Simulation summary

PBE gives HfPtS4 (P2/m, #10) an electron effective mass of 0.44 mₑ.
rev-vdW-DF2 predicts that ordered W0.5Mo0.5Se0.25Te1.75 (Pm, #6) (-1% strain applied along the [010] axis) has an average volume per atom of 25 A^3/atom.
PBE0@PBE gives Ba2ZrPbO6 (Fm-3m) (+1.5% biaxial strain in the (111) plane, other dimensions held) a computed direct band gap of 4.362 eV.
MACE-MPA-0 (machine-learned potential) predicts that rocksalt titanium carbide (Fm-3m, #225) (uniaxial [001] strain of +2%, laterally clamped) (remark: without LO-TO splitting) has a highest phonon wavenumber at q = 0 (without LO–TO splitting) of 453 cm^-1.